First-principles data

One impact of a neutral 25 eV Ne atom on Si(100)-(2×1):Br with one Br per dimer Si atom (incident along the normal, aimed at a point 0.1 Å from the highest Si atom, on a line that passes 0.77 Å from Br 2.1 Å above the top and 0.10 Å from Si at the top, slab at 0 K, at the moment of the greatest force on the projectile) was studied in r²SCAN molecular dynamics (remark: one trajectory, not a mean), where its total force on the impinging particle equals 42.5 eV/Å, its distance between the projectile and the nearest Br atom equals 1.40 angstrom, its instantaneous penetration depth of the projectile from the topmost host atom (negative above it) equals -3.09 angstrom and its projectile KE equals 8.07 eV.

Within r²SCAN molecular dynamics, one impact of a neutral 25 eV Ar atom on hydroxylated m-HfO2 (-111) bearing 2.3 on-top and 2.3 bridge-bonded OH/nm², after replacement of OH by Cl at 3.1/nm² (incident along the normal, on a line that passes 0.33 Å from Hf 1.4 Å below the top and 1.66 Å from O 0.9 Å below the top, slab at 0 K, at the moment of the greatest force on the projectile) (remark: one trajectory, not a mean) is found to have a total force on the impinging particle of 73.1 eV/Å, a distance between the projectile and the nearest Hf atom of 1.58 angstrom, an instantaneous penetration depth of the projectile from the topmost host atom (negative above it) of -0.12 angstrom and a projectile KE of 1.62 eV.

Within r²SCAN molecular dynamics, one impact of a neutral 35 eV Ar atom on bare (111) face of Cu (incident along the normal, aimed at a point 0.1 Å from the middle of the widest gap between the top atoms, on a line that passes 1.36 Å from Cu at the top and 1.47 Å from Cu at the top, slab at 0 K, at the moment of the greatest force on the projectile) (remark: one trajectory, not a mean) is found to have a total force on the impinging particle of 27.6 eV/Å, a distance between the projectile and the nearest Cu atom of 1.58 angstrom, an instantaneous penetration depth of the projectile from the topmost host atom (negative above it) of -0.62 angstrom and a projectile KE of 15.94 eV.

Within r²SCAN molecular dynamics, one impact of a neutral 5 eV O atom on rearranged amorphous Si3N4 with F and NH (incident along the normal, aimed at a point 0.1 Å from the highest Si atom, on a line that passes 0.69 Å from F 0.6 Å above the top and 0.10 Å from Si 0.8 Å below the top, slab at 0 K, at the moment of the greatest force on the projectile) (remark: one trajectory, not a mean; a learned potential made the glass) is found to have a total force on the impinging particle of 12.6 eV/Å, a distance between the projectile and the nearest N atom of 1.24 angstrom and an instantaneous penetration depth of the projectile from the topmost host atom (negative above it) of -0.09 angstrom.

Within r²SCAN molecular dynamics, one impact of a neutral 25 eV Ar atom on α-quartz SiO2(0001) with 9.7 geminal silanols per nm², Cl-substituted at 6.3 OH sites per nm² (incident along the normal, aimed at a point 0.1 Å from the highest Si atom, on a line that passes 1.97 Å from Cl 2.7 Å above the top and 1.32 Å from H 1.7 Å above the top, slab at 0 K, at the moment of the greatest force on the projectile) (remark: one trajectory, not a mean) is found to have a total force on the impinging particle of 27.1 eV/Å, a distance between the projectile and the nearest Cl atom of 1.81 angstrom and an instantaneous penetration depth of the projectile from the topmost host atom (negative above it) of -0.94 angstrom.

One impact of a neutral 50 eV Ar atom on bare MgO(100) (incident along the normal, on a line that passes 1.09 Å from O at the top and 1.11 Å from Mg at the top, slab at 0 K, at the moment of the greatest force on the projectile) was studied in r²SCAN molecular dynamics (remark: one trajectory, not a mean), where its total force on the impinging particle equals 41.3 eV/Å, its distance between the projectile and the nearest Mg atom equals 1.52 angstrom and its instantaneous penetration depth of the projectile from the topmost host atom (negative above it) equals -0.77 angstrom.

One impact of a neutral 15 eV Ar atom on W(110) loaded with 14.2 O per nm², starting from the bare surface (incident along the normal, aimed at a point 0.1 Å from the middle of the widest gap between the top atoms, on a line that passes 1.47 Å from O 1.2 Å above the top and 1.59 Å from O 1.2 Å above the top, slab at 0 K, at the moment of the greatest force on the projectile) was studied in r²SCAN molecular dynamics (remark: one trajectory, not a mean), where its total force on the impinging particle equals 14.3 eV/Å, its distance between the projectile and the nearest O atom equals 2.05 angstrom, its instantaneous penetration depth of the projectile from the topmost host atom (negative above it) equals -1.64 angstrom and its projectile KE equals 0.43 eV.